Simulation summary

Q: What does DFT (r2SCAN) give for C4CsSb3Zr6 (space group R-3m)?
A: The shear modulus is 39 GPa and the Young's modulus is 95 GPa.